Simulation summary

crystal & system & method & remark & result \\
\hline
a free-standing (010) film of 6 cation layers cut from monoclinic (P21/c) ZrO2 & at -1.5% biaxial strain, bare & r2SCAN+rVV10 & this method missed its lab check & interlayer relaxation between cation layers 1 and 2 relative to the bulk (numbered from the surface, averaged over both faces) -7.6 %; interlayer relaxation between cation layers 2 and 3 relative to the bulk (numbered from the surface, averaged over both faces) 2.0 %; interlayer relaxation between cation layers 3 and 4 relative to the bulk (numbered from the surface, averaged over both faces) -0.6 % \\
H-terminated Si(110) (apart from the reaction site) & band of the Ge-H stretch of GeH bonded to Ge and two Si (one mode per cell) at the reacting site before the step GeH3* → GeH* + H2(g) (at two bonded surface atoms (Ge-GeH3 and Ge-H)), computational cell 1.3 nm² in area & PBEsol & not checked against measurements; rough, from few k-points & per-cell infrared absorption intensity summed over x and y in the surface plane 130 km/mol \\
transition state of the gas-phase ligand exchange WF6 + Al(N(CH3)2)3 → W(N(CH3)2)F5 + Al(N(CH3)2)2F & spin multiplicity 1, reaction step 2/2 & ωB97X-D3(BJ) & - & imag. freq. (abs. value) 46 1/cm; sum of Hirshfeld charges on the atoms of the first reactant -0.16 e \\
single Sn atom on S-deficient freestanding monolayer 1H-NbS$_2$, one S atom removed from the top surface & - & RPBE on rev-vdW-DF2 geometries & not checked against measurements & ΔE‡ for downward passage through the sheet, relative to the landing site on the upper face 4.25 eV; out-of-plane diffusion barrier across the sheet from the bottom side, from the landing site 4.23 eV \\
polar orthorhombic (Pca21) Hf0.5Zr0.5O2 & (111) film at 0% biaxial strain, one quasi-random Hf16Zr16O64 cell, single domain, axis 1 the long one and 3 along the polarization as counted from fluorite & PBEsol & not checked against measurements & piezoelectric modulus e$_{33}$ -1.44 C m⁻²; piezoelectric modulus e$_{31}$ -1.54 C m⁻²; piezoelectric modulus e$_{32}$ -1.58 C m⁻²; piezoelectric modulus e$_{15}$ -0.24 C m⁻²; piezoelectric modulus e$_{24}$ 0.73 C m⁻² \\
free-standing 2H-WSe$_2$ monolayer with Se at the W site & - & rev-vdW-DF2 & an unsure charge correction; such values missed their lab check & transition level ε(-/2-) measured from the VBM 2.10 eV; transition level ε(-/2-) measured down from the CBM -0.50 eV; CTL (-1/-2) w.r.t. vacuum -3.21 eV \\
amorphous 2:1:1 indium-gallium-zinc oxide & Ga atom (bonded to 4 O; 3.91 Å from the defect) at an O vacancy holding two H (charge +2; as one H on metal and a hydroxyl; the missing O was bonded to 4 In; nearest metals In at 2.0 Å, In at 2.3 Å, In at 2.4 Å, In at 2.7 Å and In at 3.6 Å) & r2SCAN & not checked against measurements; a learned potential made the glass; without the cell's charged background, about 0.2 eV higher per unit of positive charge; with the core hole its sign may differ & initial-state Ga 1s core-level shift (CLS) from the mean Ga binding energy in the defect-free film 0.29 eV; initial-state Ga 1s core-level shift (CLS) from the same atom's binding energy in the pristine structure -0.06 eV \\
the reaction Al(CH3CH(CH2)CH3)F* → Al(CH3CH(CH2)CH3)* + F* on Al-terminated γ-TiAl(110) & - & optB88-vdW//rev-vdW-DF2 & the same calculation in rev-vdW-DF2 missed its lab check & forward barrier E$_a$,fwd, referenced to the adsorbed reactant 0.39 eV \\
I⁻ + BI dissociation channel of isolated BI$_2$⁻ & - & ωB97M-V//ωB97X-D3(BJ) & not checked against measurements & dissociation energy D_0 1.02 eV \\
hydrogen-passivated silicon (110) surface & neutral Te atom on Si's site, slab model with a 1.25 nm² lateral cell & rev-vdW-DF2//r2SCAN+rVV10 & r2SCAN+rVV10 missed its lab check; includes a rearrangement of the surface & E(layer 2) − E(layer 6) -0.22 eV \\
reaction HMe-amd* → Me-amd* + H* on Ni/Si-terminated NiSi(111) & HMe-amd: N,N'-dimethylacetamidine, Me-amd: N,N'-dimethylacetamidinate & r2SCAN+rVV10//rev-vdW-DF2 & not checked against measurements & reaction energy for separately adsorbed reactants and products -0.37 eV \\
reaction HCl* + O* → OH* + Cl* on Mo/N-terminated β-Mo2N(001) & - & RPBE//rev-vdW-DF2 & no saddle, as the path falls straight to the products; the top lies below the separated reactants or products & ΔE$_{max}$ of the proposed path vs. separately adsorbed reactants -0.48 eV \\